DFT results

wurtzite AlN with Mg on 12.5% of the cation sites and W on 4.17% of the cation sites, stress-free, one quasi-random Al40Mg6W2N48 cell / r2SCAN+rVV10 / c-axis longitudinal acoustic velocity with piezoelectric stiffening 9.51 km/s